Relaxed structures from a DFT study of randomly placed F atoms on Ir sites in Ir (Fm-3m); 12.0 per 100 lattice sites

They can include metastable forms, forms that only their symmetry keeps from distorting, and reference structures, such as a clean host or a free molecule. Many lattices were held, and may come from another functional. Learned potentials proposed many of the starting structures, and made any amorphous part.

A periodic cell (25 F and 183 Ir atoms), relaxed in PBEsol with the lattice free:
208
Lattice="3.8288 -9.6203 9.5946 3.8049 -7.6379 -11.4454 13.3371 5.7434 -0.0033" pbc="T T T"
Ir 9.505 -3.865 -9.588
Ir 15.237 -1.967 -9.559
Ir 5.699 -7.695 -9.531
Ir 11.441 -5.763 -9.527
Ir 13.421 -3.926 -9.53
Ir 17.254 -3.823 -9.429
F 7.463 -5.968 -9.05
F 11.077 -3.112 -8.3
Ir 3.803 -7.585 -7.708
Ir 7.691 -3.766 -7.669
Ir 15.261 -3.815 -7.66
Ir 15.231 -0.048 -7.684
Ir 9.501 -9.554 -7.597
Ir 7.629 -7.652 -7.606
Ir 11.435 -7.63 -7.608
Ir 5.658 -5.711 -7.643
Ir 9.598 -5.699 -7.587
Ir 13.32 -5.715 -7.634
Ir 17.167 -5.745 -7.605
Ir 13.361 -1.936 -7.634
F 6.167 -10.619 -6.549
F 5.273 -8.471 -6.533
Ir 7.606 -5.668 -5.846
Ir 3.748 -5.602 -5.848
Ir 13.313 -3.806 -5.761
Ir 5.717 -3.749 -5.794
Ir 7.663 -1.848 -5.8
Ir 11.409 -9.531 -5.692
Ir 9.475 -7.633 -5.664
Ir 13.336 -7.623 -5.698
Ir 17.216 -7.63 -5.675
Ir 11.44 -5.706 -5.735
Ir 15.282 -5.723 -5.676
Ir 9.571 -3.763 -5.729
Ir 11.474 -1.896 -5.736
Ir 15.305 -1.882 -5.696
Ir 13.356 -0.011 -5.723
Ir 9.511 -11.495 -5.649
Ir 7.679 -9.512 -5.617
Ir 17.166 -3.886 -5.579
F 6.111 -6.75 -4.789
Ir 7.667 -3.711 -4.013
Ir 9.567 -1.752 -3.962
Ir 3.692 -3.696 -3.946
Ir 5.724 -1.869 -3.872
Ir 7.605 0.037 -3.865
Ir 15.285 0.045 -3.854
Ir 7.586 -11.487 -3.816
Ir 11.411 -11.443 -3.76
Ir 15.193 -11.341 -3.781
Ir 9.484 -9.569 -3.751
Ir 17.191 -9.574 -3.797
Ir 13.312 -9.519 -3.784
Ir 11.419 -7.617 -3.793
Ir 15.239 -7.615 -3.769
Ir 19.067 -7.64 -3.795
Ir 9.489 -5.736 -3.802
Ir 13.327 -5.725 -3.819
Ir 17.157 -5.744 -3.791
Ir 11.428 -3.821 -3.834
Ir 15.236 -3.803 -3.826
Ir 13.35 -1.893 -3.795
Ir 11.491 0.012 -3.8
Ir 13.39 1.943 -3.798
Ir 9.539 -13.427 -3.718
Ir 5.734 -9.604 -3.738
Ir 3.775 -7.709 -3.735
Ir 7.618 -7.714 -3.681
F 4.922 -5.289 -3.426
F 6.556 -4.308 -2.468
F 8.946 -3.735 -2.398
Ir 17.273 -11.521 -2.105
F 9.444 -1.119 -1.954
Ir 5.763 0.007 -1.971
Ir 9.46 -15.412 -1.887
Ir 7.618 -13.422 -1.886
Ir 11.558 -13.349 -1.862
Ir 5.657 -11.571 -1.885
Ir 13.344 -11.419 -1.879
Ir 11.41 -9.553 -1.877
Ir 15.27 -9.531 -1.912
Ir 9.525 -7.659 -1.872
Ir 13.354 -7.651 -1.866
Ir 17.089 -7.574 -1.895
Ir 11.433 -5.738 -1.878
Ir 1.981 -3.865 -1.927
Ir 13.273 -3.799 -1.896
Ir 3.87 -1.932 -1.912
Ir 11.475 -1.934 -1.912
Ir 13.349 0.003 -1.902
Ir 7.806 1.648 -1.932
Ir 11.397 1.795 -1.932
Ir 13.378 3.846 -1.939
Ir 9.508 -11.465 -1.848
F 7.267 -9.805 -1.787
Ir 5.715 -7.718 -1.804
Ir 3.788 -5.871 -1.775
Ir 7.661 -5.897 -1.755
Ir 17.176 -3.811 -1.819
Ir 15.269 -1.949 -1.834
F 14.95 -5.29 -1.674
F 18.807 -9.547 -1.393
F 7.187 -2.471 -1.254
F 15.862 -12.317 -0.79
F 10.136 -13.963 -0.478
F 9.546 -2.826 -0.333
F 11.881 3.438 -0.247
Ir 7.659 -15.338 0.015
Ir 7.694 -11.564 0.002
Ir 11.487 -11.483 0.045
Ir 17.117 -9.67 0.033
Ir 13.385 -9.609 0.043
Ir 11.456 -7.668 0.034
Ir 5.8 -5.673 0.012
Ir 3.846 -3.861 -0.001
Ir 1.905 -1.93 0.026
Ir 5.688 -1.868 0.031
Ir 13.334 -1.938 0.035
Ir 3.845 0.019 -0.013
Ir 15.243 -0.001 0.011
Ir 9.594 1.785 -0.039
Ir 5.699 -9.631 0.098
Ir 9.55 -9.592 0.06
Ir 7.63 -7.714 0.065
Ir 15.262 -7.721 0.064
Ir 19.096 -7.633 0.072
Ir 9.576 -5.818 0.087
Ir 13.277 -5.758 0.099
Ir 17.136 -5.762 0.057
Ir 7.75 -3.93 0.14
Ir 11.421 -3.857 0.08
Ir 15.315 -3.782 0.078
Ir 11.472 -0.024 0.066
Ir 7.628 0.069 0.06
Ir 5.671 1.896 0.067
Ir 13.396 1.852 0.065
F 4.205 -7.429 0.478
Ir 7.729 -13.403 1.817
Ir 15.329 -9.69 1.845
Ir 5.783 -11.505 1.928
Ir 9.563 -11.522 1.875
Ir 11.485 -9.608 1.926
Ir 17.137 -7.748 1.89
Ir 13.356 -7.639 1.948
Ir 15.265 -5.767 1.943
Ir 5.734 -3.829 1.916
Ir 15.245 -1.958 1.95
Ir 3.815 -1.908 1.915
Ir 7.644 -1.92 1.94
Ir 5.736 -0.028 1.925
Ir 9.542 -0.046 1.892
Ir 11.442 1.899 1.931
Ir 13.384 -11.449 1.964
Ir 7.66 -9.611 1.957
Ir 5.802 -7.716 2.047
Ir 9.558 -7.704 2.006
Ir 3.811 -5.766 1.952
Ir 7.634 -5.773 1.961
Ir 11.454 -5.796 2.014
Ir 13.347 -3.853 2.001
Ir 17.159 -3.887 2.004
Ir 1.936 -3.832 1.951
Ir 11.434 -1.94 1.964
Ir 13.365 -0.034 1.956
Ir 9.574 -3.89 2.066
F 13.806 -9.329 3.528
F 18.759 -7.355 3.466
Ir 7.644 -11.501 3.85
Ir 9.585 -9.644 3.828
Ir 3.842 -3.925 3.762
Ir 11.44 0.011 3.847
Ir 5.714 -9.634 3.892
Ir 11.522 -7.761 3.887
Ir 3.821 -7.665 3.857
Ir 7.603 -7.702 3.856
Ir 15.361 -7.654 3.899
Ir 5.74 -5.756 3.876
Ir 13.375 -5.816 3.886
Ir 9.576 -5.722 3.864
Ir 15.239 -3.871 3.872
Ir 7.621 -3.836 3.852
Ir 11.461 -3.84 3.914
Ir 9.54 -1.905 3.867
Ir 13.353 -1.943 3.874
Ir 15.251 -0.021 3.856
Ir 17.111 -5.709 3.951
F 9.27 -7.397 5.267
Ir 11.472 -1.877 5.742
Ir 5.7 -11.482 5.79
Ir 7.622 -9.626 5.796
Ir 5.768 -7.664 5.791
Ir 13.37 -7.726 5.751
Ir 3.819 -5.781 5.779
Ir 15.251 -5.837 5.816
Ir 7.6 -5.698 5.821
Ir 9.529 -3.799 5.755
Ir 15.212 -1.873 5.751
F 16.926 -3.643 6.065
F 12.568 -4.629 6.239
F 10.905 -6.429 6.425
Ir 15.265 -3.831 7.624
Ir 5.768 -9.623 7.706
Ir 3.778 -7.679 7.723
Ir 7.671 -7.701 7.711
Ir 13.438 -5.945 7.711
Ir 9.473 -5.638 7.686
F 11.172 -6.118 8.969
Ir 17.148 -3.884 9.561

A periodic cell (25 F and 183 Ir atoms), relaxed in PBEsol with the lattice free:
208
Lattice="3.8129 -7.6529 -11.4398 -11.4876 3.836 -7.6493 7.6509 11.4986 -3.8179" pbc="T T T"
Ir -1.936 3.867 -21.035
Ir 0.045 5.748 -21.019
Ir -5.746 -1.898 -19.122
Ir -3.831 -0.004 -19.08
Ir -1.955 1.937 -19.106
Ir -3.879 3.827 -19.084
Ir -0.036 3.9 -19.098
Ir -1.969 5.766 -19.096
Ir 1.918 5.796 -19.055
Ir 5.72 5.764 -19.056
Ir 0.044 7.709 -19.052
F 0.718 1.157 -17.609
Ir 3.813 2.038 -17.252
Ir -1.938 3.967 -17.288
Ir -5.736 0.012 -17.171
Ir -1.927 0.007 -17.161
Ir -3.794 1.902 -17.172
Ir 5.731 3.845 -17.193
Ir 1.978 3.98 -17.194
Ir -3.869 5.764 -17.192
Ir -1.912 7.687 -17.208
Ir -0.01 9.602 -17.15
Ir -1.88 11.488 -17.157
Ir -5.727 -3.825 -17.124
Ir -7.585 -1.901 -17.103
Ir -3.826 -1.908 -17.147
Ir 0.024 5.743 -17.141
Ir 1.888 7.699 -17.145
F 3.929 5.897 -16.695
F -0.556 2.828 -16.322
F 2.367 1.01 -16.095
Ir 1.897 -1.881 -15.353
Ir -0.014 -3.879 -15.333
Ir -7.692 0.011 -15.277
Ir -3.834 0 -15.259
Ir 5.71 1.908 -15.288
Ir -3.821 3.834 -15.288
Ir 3.806 3.795 -15.257
Ir 7.684 3.806 -15.263
Ir -5.707 5.802 -15.266
Ir -1.905 5.765 -15.274
Ir -3.832 7.69 -15.279
Ir -1.968 9.602 -15.286
Ir -3.813 -3.828 -15.249
Ir -5.734 -1.895 -15.235
Ir -1.884 -1.911 -15.238
Ir -0.035 -0.101 -15.21
Ir 3.849 -0.114 -15.189
Ir -1.95 1.834 -15.2
Ir -5.696 1.875 -15.243
Ir 5.777 5.715 -15.228
Ir 1.877 5.761 -15.229
Ir -0.005 7.661 -15.246
Ir 3.75 7.698 -15.217
Ir 1.907 9.571 -15.249
F 1.093 2.723 -14.844
F 10.888 4.328 -14.681
Ir -0.037 -5.705 -13.409
Ir 1.884 -3.929 -13.409
Ir -1.862 -3.772 -13.394
Ir 5.716 -0.038 -13.386
Ir 1.915 0.078 -13.354
Ir -7.63 1.924 -13.354
Ir 3.795 1.856 -13.387
Ir 7.595 1.886 -13.388
Ir -1.91 3.848 -13.369
Ir 1.963 3.843 -13.359
Ir 5.737 3.786 -13.379
Ir 7.756 5.646 -13.402
Ir -0.008 5.668 -13.418
Ir 3.89 5.707 -13.395
Ir -3.821 5.767 -13.372
Ir -5.732 7.721 -13.374
Ir 5.655 7.719 -13.401
Ir -0.006 9.638 -13.384
Ir -1.939 11.536 -13.384
Ir -3.793 -1.936 -13.337
Ir -1.89 -0.054 -13.336
Ir -5.744 0.001 -13.34
Ir -0.048 1.837 -13.323
Ir -3.799 1.915 -13.346
Ir -5.712 3.844 -13.347
Ir -1.872 7.696 -13.347
Ir -3.734 9.57 -13.292
F 3.248 -2.006 -13.152
F 0.641 -1.913 -13.215
F 9.756 3.349 -13.027
F 1.937 7.473 -12.835
F 6.355 6.268 -11.948
Ir 1.843 -5.755 -11.515
Ir -1.878 -1.927 -11.461
Ir 5.743 -1.928 -11.48
Ir -3.811 0.035 -11.45
Ir -0.102 0.021 -11.467
Ir 5.722 1.92 -11.48
Ir -7.641 3.85 -11.456
Ir 3.845 3.767 -11.494
Ir -0.02 3.87 -11.482
Ir 1.989 5.605 -11.54
Ir -5.744 5.755 -11.463
Ir 3.836 7.637 -11.514
Ir -3.82 7.663 -11.457
Ir -0.093 7.777 -11.454
Ir -5.736 9.621 -11.491
Ir 1.908 9.722 -11.474
Ir -3.828 11.534 -11.492
Ir -0.006 11.563 -11.457
Ir -1.944 13.466 -11.472
Ir -0.011 -3.895 -11.389
Ir 3.871 -3.942 -11.409
Ir 1.918 -1.919 -11.384
Ir -7.685 0.029 -11.447
Ir 3.829 0.022 -11.445
Ir -9.557 1.943 -11.446
Ir -5.719 1.924 -11.449
Ir -1.886 1.932 -11.432
Ir -3.835 3.811 -11.427
Ir 7.635 3.861 -11.45
Ir -1.855 5.762 -11.432
Ir 9.512 5.777 -11.437
Ir -1.919 9.62 -11.442
F 7.275 8.029 -10.902
F 1.244 1.507 -10.759
F 1.614 7.329 -10.36
Ir 1.93 3.817 -9.747
Ir 3.798 -1.983 -9.614
Ir -3.826 -1.863 -9.582
Ir 0.02 -1.888 -9.602
Ir -5.78 -0.02 -9.588
Ir 5.763 -0.022 -9.564
Ir 3.814 1.89 -9.576
Ir -2.017 3.709 -9.632
Ir 5.741 3.843 -9.601
Ir -9.618 3.889 -9.611
Ir -5.74 3.869 -9.552
Ir 3.793 5.653 -9.626
Ir -7.706 5.784 -9.648
Ir 5.503 7.526 -9.632
Ir -5.722 7.682 -9.567
Ir 3.788 9.605 -9.559
Ir -1.937 11.566 -9.553
Ir 0.034 13.481 -9.566
Ir 1.878 -3.852 -9.501
Ir -1.86 0.016 -9.54
Ir 2.016 -0.044 -9.474
Ir -7.629 1.953 -9.535
Ir -3.784 5.74 -9.542
Ir 7.651 5.713 -9.52
Ir -1.916 7.702 -9.528
Ir -3.841 9.62 -9.52
Ir -0.023 9.643 -9.539
Ir 1.877 11.456 -9.512
F -4.103 1.704 -9.007
F 0.57 2.633 -8.807
F 0.528 6.295 -8.817
F 6.878 8.428 -8.353
F -0.635 4.464 -8.255
F 4.303 -0.1 -7.874
F -7.907 4.226 -7.859
Ir 3.64 7.511 -7.855
Ir 5.611 5.675 -7.755
Ir 3.819 3.751 -7.664
Ir -5.727 5.765 -7.656
Ir -3.888 7.627 -7.658
Ir 1.93 9.551 -7.664
Ir 3.858 11.495 -7.654
Ir -1.94 -1.9 -7.64
Ir 2.005 -1.858 -7.624
Ir -3.71 -0.056 -7.633
Ir 0.028 -0.017 -7.628
Ir -1.838 1.902 -7.644
Ir -5.875 2.058 -7.645
Ir -3.797 3.893 -7.64
Ir 1.961 5.566 -7.608
Ir -1.897 9.714 -7.635
Ir 0.009 11.58 -7.62
Ir 2.014 1.792 -7.54
Ir -1.985 5.889 -7.525
Ir -0.148 7.796 -7.542
F 5.082 8.778 -6.912
F 6.568 7.076 -6.575
F -4.193 1.653 -6.187
Ir 2.053 0.004 -5.764
Ir 3.871 1.897 -5.756
Ir -0.075 1.968 -5.824
Ir -1.938 3.823 -5.77
Ir 1.875 3.808 -5.759
Ir 1.894 7.627 -5.799
Ir 5.779 11.455 -5.764
Ir 0.163 -1.783 -5.746
Ir -1.892 -0.081 -5.65
Ir -5.768 3.858 -5.745
Ir -3.83 5.736 -5.706
Ir 3.807 5.73 -5.725
Ir -0.031 5.765 -5.723
Ir 3.759 9.664 -5.685
Ir 7.695 9.685 -5.643
F 1.65 2 -4.327
Ir -1.886 1.874 -3.863
Ir 3.869 7.661 -3.903
Ir 5.744 9.491 -3.941
Ir -0.017 -0.111 -3.795
Ir 3.865 3.816 -3.816
Ir -0.021 3.861 -3.831
Ir 1.901 5.727 -3.803
Ir 0.014 1.943 -1.962
Ir 1.889 3.831 -1.949
Ir 3.821 5.733 -1.947

A periodic cell (25 F and 183 Ir atoms), relaxed in PBEsol with the lattice free:
208
Lattice="-0.0155 11.5126 -7.6419 -0.0155 -7.6798 -11.4698 -15.3473 0.0048 -0.0238" pbc="T T T"
F -14.86 2.761 -18.167
Ir -9.635 3.782 -17.29
Ir -7.782 1.832 -17.159
Ir -11.634 1.949 -17.248
Ir -3.879 1.883 -17.168
Ir -2.033 3.767 -17.2
Ir -5.743 3.854 -17.175
Ir -13.518 3.824 -16.977
Ir -11.559 3.847 -15.376
Ir -9.716 5.656 -15.414
Ir -5.812 -1.915 -15.291
Ir -1.957 -1.917 -15.255
Ir -7.753 -0.011 -15.27
Ir -3.881 -0.016 -15.282
Ir -0.03 0.008 -15.304
Ir -13.482 1.872 -15.322
Ir -9.634 1.927 -15.311
Ir -5.751 1.905 -15.337
Ir -1.951 1.919 -15.293
Ir -3.847 3.834 -15.295
Ir -0.074 3.813 -15.278
Ir -7.72 3.884 -15.339
Ir -5.756 5.713 -15.333
Ir -13.467 5.774 -15.318
Ir -1.963 5.765 -15.319
Ir -11.574 -0.07 -15.246
F -8.183 6.73 -14.317
F -7.487 2.314 -13.75
Ir -9.562 -4.002 -13.595
Ir -9.697 3.803 -13.475
Ir -11.596 5.705 -13.454
Ir -5.815 -3.82 -13.382
Ir -2.094 -3.775 -13.441
Ir -13.21 -3.414 -13.368
Ir -7.747 -1.904 -13.35
Ir -3.899 -1.898 -13.394
Ir -0.029 -1.908 -13.356
Ir -13.419 -0.037 -13.388
Ir -9.612 0.007 -13.397
Ir -5.823 -0.006 -13.381
Ir -1.955 -0.009 -13.369
Ir -11.522 1.892 -13.406
Ir -3.902 1.914 -13.374
Ir -0.042 1.874 -13.387
Ir -13.488 3.794 -13.415
Ir -1.933 3.808 -13.354
Ir -3.866 5.722 -13.395
Ir -0.045 5.743 -13.357
Ir -9.863 7.613 -13.441
Ir -13.471 7.657 -13.395
Ir -5.752 3.897 -13.346
Ir -5.725 7.512 -13.277
F -10.908 -2.767 -12.59
F -8.829 5.313 -12.334
F -1.268 -5.148 -12.218
F -12.249 -4.47 -11.904
Ir -9.603 -6.054 -11.825
Ir -5.769 -5.78 -11.503
Ir -15.14 -3.889 -11.495
Ir -3.963 -3.902 -11.49
Ir -11.536 0.016 -11.47
Ir -7.678 0.008 -11.472
Ir -3.859 -0.004 -11.503
Ir -0.032 0.013 -11.451
Ir -13.461 1.906 -11.482
Ir -9.623 1.938 -11.526
Ir -5.788 1.936 -11.458
Ir -1.936 1.868 -11.459
Ir -11.568 3.818 -11.514
Ir -3.853 3.832 -11.454
Ir -13.441 5.737 -11.459
Ir -1.942 5.737 -11.467
Ir -11.526 7.608 -11.523
Ir -5.787 -1.921 -11.445
Ir -13.511 -1.837 -11.388
Ir -9.589 -1.765 -11.392
Ir -15.363 3.839 -11.449
Ir -7.605 3.787 -11.412
Ir -5.764 5.721 -11.414
Ir -3.857 7.645 -11.449
Ir -0.029 7.646 -11.445
Ir -7.575 7.548 -11.29
F -2.136 -2.345 -11.117
F -0.726 -6.883 -10.955
F -8.34 -4.321 -11.009
F -12.727 -6.437 -10.765
F -10.657 -4.971 -10.463
Ir -9.652 3.904 -9.682
Ir -11.425 5.724 -9.713
Ir -3.854 -5.754 -9.597
Ir -11.546 -1.907 -9.568
Ir -3.853 -1.902 -9.569
Ir -9.62 0.038 -9.551
Ir -5.681 0.022 -9.645
Ir -11.495 1.925 -9.569
Ir -3.835 1.936 -9.573
Ir -13.381 3.766 -9.572
Ir -13.455 7.625 -9.608
Ir -9.577 7.587 -9.582
Ir -11.516 9.439 -9.635
Ir -0.067 9.569 -9.569
Ir -7.676 -5.835 -9.51
Ir -15.299 -5.669 -9.477
Ir -1.928 -3.887 -9.527
Ir -13.477 -3.764 -9.542
Ir -5.785 -3.837 -9.546
Ir -0.016 -1.886 -9.512
Ir -7.697 -1.801 -9.547
Ir -13.448 0.034 -9.533
Ir -1.924 0.018 -9.544
Ir -15.359 1.929 -9.537
Ir -5.729 3.835 -9.538
Ir -1.93 3.826 -9.549
Ir -7.678 5.665 -9.536
Ir -3.835 5.726 -9.523
Ir -0.095 5.794 -9.545
Ir -5.764 7.651 -9.454
Ir -1.967 7.657 -9.545
Ir -7.648 9.518 -9.51
Ir -3.9 9.55 -9.516
Ir -9.526 -3.631 -9.372
F -8.183 2.394 -9.147
F -6.381 1.427 -8.312
F -14.61 4.605 -8.06
Ir -5.681 -1.798 -7.793
Ir -13.42 9.474 -7.8
Ir -11.472 11.362 -7.835
Ir -11.546 -3.874 -7.75
Ir -3.899 -3.838 -7.657
Ir -1.942 -1.907 -7.654
Ir -1.912 1.961 -7.655
Ir -9.638 5.714 -7.677
Ir -11.496 7.627 -7.703
Ir -9.608 9.487 -7.715
Ir -0.031 -3.835 -7.623
Ir -13.482 -1.909 -7.647
Ir -9.636 -1.826 -7.616
Ir -11.556 0.025 -7.612
Ir -3.835 0.043 -7.649
Ir -0.045 0.034 -7.588
Ir -13.457 1.934 -7.615
Ir -11.51 3.795 -7.648
Ir -3.837 3.821 -7.637
Ir -7.655 3.865 -7.557
Ir -5.756 5.744 -7.607
Ir -1.945 5.755 -7.614
Ir -7.714 7.64 -7.614
Ir -3.875 7.657 -7.611
Ir -0.083 7.683 -7.612
Ir -2.034 9.557 -7.638
Ir -7.797 -0.007 -7.533
Ir -9.671 1.864 -7.503
F -6.125 9.973 -7.369
F -13.029 6.134 -7.345
F -7.011 -2.793 -6.672
Ir -5.701 0.158 -5.865
Ir -11.554 -1.963 -5.778
Ir -13.424 -0.104 -5.763
Ir -7.663 1.943 -5.751
Ir -3.874 1.938 -5.775
Ir -0.108 2.078 -5.812
Ir -1.925 3.88 -5.765
Ir -1.952 -3.831 -5.743
Ir -3.903 -1.947 -5.726
Ir -0.049 -1.894 -5.673
Ir -9.711 0.046 -5.672
Ir -1.954 -0.019 -5.707
Ir -11.54 1.92 -5.697
Ir -13.426 3.766 -5.655
Ir -5.773 3.817 -5.737
Ir -9.619 3.863 -5.727
Ir -11.517 5.691 -5.717
Ir -7.689 5.737 -5.729
Ir -3.855 5.776 -5.726
Ir -0.056 5.81 -5.696
Ir -5.821 7.674 -5.729
Ir -1.928 7.714 -5.715
Ir -13.518 7.754 -5.735
F -9.932 7.752 -5.371
F -8.452 -2.795 -4.982
F -7.061 -0.954 -4.809
F -14.361 1.037 -4.318
F -9.226 -1.099 -3.958
Ir -11.665 -0.017 -3.871
Ir -5.759 1.9 -3.864
Ir -2.038 1.982 -3.915
Ir -13.434 5.745 -3.9
Ir -13.455 -1.966 -3.849
Ir -1.938 -1.93 -3.822
Ir -3.887 -0.044 -3.837
Ir -11.518 3.807 -3.837
Ir -7.67 3.838 -3.819
Ir -0.064 3.831 -3.807
Ir -3.879 3.861 -3.846
Ir -9.65 5.707 -3.806
Ir -5.727 -2.034 -3.679
F -8.79 1.089 -3.508
F -0.592 1.058 -2.589
Ir -14.247 2.15 -2.163
Ir -9.671 -0.215 -2.114
Ir -11.618 1.836 -2.106
Ir -13.393 -0.161 -1.963
Ir -5.796 -0.017 -1.983
Ir -7.577 1.962 -1.959
Ir -2.057 -0.184 -1.876
Ir -3.861 1.893 -1.918
Ir -7.663 -0.02 -0.095
Ir -3.811 0.015 -0.02
